First-principles data

orthorhombic Cu1 Ni1 Zn1 (space group Imm2) / r2SCAN / real relative permittivity (n² − k²) at 633 nm -9.0 / imaginary permittivity ε″ at 633 nm 16
LaIr2Ge (space group I41/amd) / r2SCAN / real relative permittivity (n² − k²) at 633 nm 7.1 / imaginary permittivity ε″ at 633 nm 22
MgGaAl (space group P-6m2) / r2SCAN / real relative permittivity (n² − k²) at 633 nm -27 / imaginary permittivity ε″ at 633 nm 34
YAl (space group Pbcm) / r2SCAN / real relative permittivity (n² − k²) at 633 nm -2.6 / imaginary permittivity ε″ at 633 nm 19
tetragonal Al1 Cu1 Ni2 (space group P4/mmm) / r2SCAN / real relative permittivity (n² − k²) at 633 nm -9.0 / imaginary permittivity ε″ at 633 nm 18
tetragonal Al1 Cu1 Nb1 (space group I4mm) / r2SCAN / real relative permittivity (n² − k²) at 633 nm 1.1 / imaginary permittivity ε″ at 633 nm 20
tetragonal Ga1 Ni9 Zr2 (space group P4/mmm) / r2SCAN / real relative permittivity (n² − k²) at 633 nm -6.7 / imaginary permittivity ε″ at 633 nm 36
trigonal Pt1 Te6 Ti2 (space group P-31m) / r²SCAN+rVV10 / real relative permittivity (n² − k²) at 633 nm 8.7 / imaginary permittivity ε″ at 633 nm 11
hexagonal Al3 Ni1 Pd2 Sc3 (space group P-62m) / r2SCAN / real relative permittivity (n² − k²) at 633 nm -1.2 / imaginary permittivity ε″ at 633 nm 19
monoclinic B2 Pd1 Rh2 (space group Cc) / r2SCAN / real relative permittivity (n² − k²) at 633 nm -1.2 / imaginary permittivity ε″ at 633 nm 15
orthorhombic Ni3 Sc2 Zr1 (space group Cmmm) / r2SCAN / real relative permittivity (n² − k²) at 633 nm 1.4 / imaginary permittivity ε″ at 633 nm 9.7
Mg2Zn3Ga3 (space group Pmmm) / r2SCAN / real relative permittivity (n² − k²) at 633 nm -43 / imaginary permittivity ε″ at 633 nm 30
orthorhombic Pt2 Ta1 Zn2 (space group Cmmm) / r2SCAN / real relative permittivity (n² − k²) at 633 nm -0.14 / imaginary permittivity ε″ at 633 nm 24
orthorhombic Cu1 Ir1 Ti2 (space group Cmcm) / r2SCAN / real relative permittivity (n² − k²) at 633 nm -3.1 / imaginary permittivity ε″ at 633 nm 19
rhombohedral La3 Pd1 Rh8 (space group R-3m) / r2SCAN / real relative permittivity (n² − k²) at 633 nm -10 / imaginary permittivity ε″ at 633 nm 29
Ta6NbPt (space group Amm2) / r2SCAN / real relative permittivity (n² − k²) at 633 nm -11 / imaginary permittivity ε″ at 633 nm 25
La3Pd8Zn (space group R3m) / r2SCAN / real relative permittivity (n² − k²) at 633 nm 2.5 / imaginary permittivity ε″ at 633 nm 18
rhombohedral Ag5 Y2 Zn12 (space group R-3m) / r2SCAN / real relative permittivity (n² − k²) at 633 nm -8.9 / imaginary permittivity ε″ at 633 nm 13
hexagonal Cu1 Pd2 Zn6 (space group P6/mmm) / r2SCAN / real relative permittivity (n² − k²) at 633 nm -10 / imaginary permittivity ε″ at 633 nm 11
1T-PtSe2 (space group P-3m1) / r²SCAN+rVV10 / real relative permittivity (n² − k²) at 633 nm 7.7 / imaginary permittivity ε″ at 633 nm 20
WMoBe4 (space group P-3m1) / r2SCAN / real relative permittivity (n² − k²) at 633 nm 0.67 / imaginary permittivity ε″ at 633 nm 30
orthorhombic B6 Nb4 Ta1 (space group Cmmm) / r2SCAN / real relative permittivity (n² − k²) at 633 nm 0.05 / imaginary permittivity ε″ at 633 nm 19
hexagonal Sc2 Se1 (space group P6₃/mmc) / r2SCAN / real relative permittivity (n² − k²) at 633 nm 3.6 / imaginary permittivity ε″ at 633 nm 11
Ca3AlN (space group Pm-3m) / r2SCAN / real relative permittivity (n² − k²) at 633 nm 1.1 / imaginary permittivity ε″ at 633 nm 5.7